First-principles data

isolated system of one neutral phosphorus atom and one neutral chlorine atom, lowest state found, referenced to the free atoms / scalar-relativistic PBE0 (remark: not checked against measurements) / interaction potential at an internuclear distance of 0.45 Å: 870.4 eV / interaction potential at an internuclear distance of 0.5 Å: 645.3 eV / interaction potential at an internuclear distance of 0.6 Å: 380.6 eV / interaction potential at an internuclear distance of 0.7 Å: 242.5 eV / interaction potential at an internuclear distance of 0.8 Å: 163.3 eV / interaction potential at an internuclear distance of 0.9 Å: 110.4 eV
reaction vtms* → Si(CH3)3* + CH2CH* on Cu(111), vtms: vinyltrimethylsilane, SiC5H12 / optB88-vdW//rev-vdW-DF2 (remark: the same calculation in rev-vdW-DF2 missed its lab check) / ETS − EIS, with the adsorbed reactant as initial state: 0.97 eV / TS energy vs. gas-phase reactant: 0.31 eV